DFT results

IrRuCo2 (P4/mmm) by PBE (remark: without LO-TO splitting) => highest zone-center phonon 215 cm-1
MgZn5Se3Te3 (P3m1), [11-20]–[0001] shear strain: +3.38% by CHGNet 0.3.0 (machine-learned potential) (remark: without LO-TO splitting) => highest zone-center phonon 253 cm-1
D022 MoAl3 by PBE (remark: without LO-TO splitting) => highest zone-center phonon 366 cm-1
WMo5N6 (C2/m) by PET-MAD-S 1.6 (machine-learned potential) (remark: without LO-TO splitting) => highest zone-center phonon 574 cm-1
zincblende CdSe, +3% [001] uniaxial strain by vdW-DF-C09 (remark: without LO-TO splitting) => highest zone-center phonon 182 cm-1 [measured: unstrained CdSe (zincblende, F-43m): zone-centre TO phonon 169 cm⁻¹ (300 K)]
Cu2O (Pn-3m), +2.25% shear strain between [001] and [110] by PET-OMat-S (machine-learned potential) (remark: without LO-TO splitting) => highest zone-center phonon 621 cm-1 [measured: unstrained Cu2O (Pn-3m): highest zone-centre phonon 79 meV (Γ4- (Γ15-) mode)]
ZrGa8 (I4/mmm) by PET-OMAD-S (machine-learned potential) (remark: without LO-TO splitting) => highest zone-center phonon 161 cm-1
SnSi4C5 (I-4) by SevenNet-l3i5 (machine-learned potential) (remark: without LO-TO splitting) => highest zone-center phonon 745 cm-1